compound  system  method  remark  result
amorphous indium-zinc oxide (5:1 In:Zn)  In atom (neighbours O at 2.14, 2.19, 2.19, 2.19, 2.25 and 2.27 Å; nearest metal In at 3.21 Å; 4.84 Å from the defect) at an O vacancy (charge +1; the missing O was bonded to 4 In; nearest metals In at 1.9 Å, In at 2.1 Å, In at 2.4 Å, In at 2.9 Å and In at 3.7 Å)  LAK on r²SCAN geometries  not checked against measurements; a learned potential made the glass; it may ionize in a larger cell; the isotropic part lacks core polarization; this form is never the stable one in HSE06  isotropic hyperfine parameter a for In-115 82.0 MHz; weakest principal hyperfine coupling to the indium-115 nucleus 80.0 MHz; A_mid(¹¹⁵In) (hyperfine principal value of intermediate magnitude) 80.0 MHz; principal value of A(¹¹⁵In) with the largest magnitude 86.0 MHz
zinc blende GeSi  cadmium at the silicon position, alloy with ordered site occupancy, spin-only moment 2 μ_B at charge state 0, 1 μ_B at charge state -1  DD-r²SCAN  the spin is unsure; from an extrapolated curve; such barriers missed their lab check, and real ones can be far lower  classical barrier for hole capture at charge state -1 (configuration-coordinate diagram) 0.41 eV